First-principles data

formula, space group, system, functional, result
Ag6Al, R-3, "(0001) surface, 7.0 Å film", r2SCAN, E_vac − E_F 4.59 eV
Sr2Ni3, -, "(100) film, about 8 Å thick", PBEsol, E_vac − E_F 2.84 eV
monoclinic C2 Hf4 N3 Zr1(100) surface, C2/m, 4.7 Å film, HSE06, density of electronic states g(E) within roughly 0.2 eV on either side of the Fermi level 0.468 states/eV per atom
Ti5NiGa4, P4/mmm, "(110) surface, 7.8 Å film", PBEsol, E_vac − E_F 4.09 eV
tetragonal UFe2P2 (uranium iron phosphide), I4/mmm, -, LDA, magnetic moment per atom 0.00 μB per atom
tetragonal Ba1 F1 Se2 Y1, P4/mmm, "substitutional In impurity at the Y site, 1 in 8", PBEsol, substitutional energy 4.48 eV
Sc3FeIn3Ge2, P-62m, "(10-10) surface, 18.3 Å film", LDA, density of electronic states g(E) within roughly 0.2 eV on either side of the Fermi level 0.612 states/eV per atom
triclinic CuAgPbTe3 (copper silver lead telluride), P1, -, PBEsol, atomic volume 31.1 Å^3/atom